DFT results

Ca3PCl3 (Pm-3m) | r2SCAN+rVV10 | 1D u_rms(Ca) at 0 K 0.052 Å | 1D u_rms(P) at 0 K 0.050 Å | 1D u_rms(Cl) at 0 K 0.066 Å
Na2BaMg(PO4)2 (P-3), electrons in the conduction band | r2SCAN+SOC | S at carrier concentration 1e+18 cm⁻³ and T = 900 K -538 μV K⁻¹ | S at carrier concentration 1e+19 cm⁻³ and T = 900 K -342 μV K⁻¹ | S at carrier concentration 1e+20 cm⁻³ and T = 900 K -159 μV K⁻¹